Simulation summary

Crystal	Space group	Theory	Result
Co7Ni9	No. 221	DFT-r2SCAN	D(EF) 1.02 per eV per atom
Ca2GePtSi2	No. 69	DFT-r2SCAN	stiffness coefficient c44 33.7 GPa; stiffness coefficient c55 63.5 GPa; stiffness coefficient c66 33.3 GPa
Ho4S4Te3	No. 12	r²SCAN+rVV10	atomic volume 26.9 A^3/atom
CeHS	No. 194	DFT-r2SCAN	energy above the hull (EAH) 0.0 meV atom⁻¹; cohesive energy (E_coh) 4.85 eV per atom; crystal density 5.51 g/cm3
Ga5La3Ni	No. 189	DFT-r2SCAN	stiffness coefficient c11 86.4 GPa; stiffness coefficient c12 52.4 GPa; stiffness coefficient c13 51.2 GPa; stiffness coefficient c33 119 GPa; stiffness coefficient c44 54.9 GPa
AmMnS3	No. 62	DFT-r2SCAN	magnetic moment 2.00 μB/atom
ClMoO3	No. 1	r²SCAN+rVV10	hole effective mass along the a axis 0.78 m_0; m*h,b 1.3 m_0
Cl8Cu2KV	No. 2	r²SCAN+rVV10	largest sphere-integrated spin magnetic moment 1.02 μ_B
InLaS2	No. 160	r²SCAN+rVV10	calculated direct band gap 2.32 eV
F10Ni3Sr2	No. 12	r²SCAN+U	magnetic moment 0.00 μB/atom
ZrAu4	Pnma	DFT-r2SCAN	total DOS at the Fermi energy calculated with SOC 0.34 per eV per atom
Cr5NiS8	No. 2	DFT-r2SCAN	Cr–S nearest-neighbor distance 2.34 angstrom; Ni–S nearest-neighbor distance 2.42 angstrom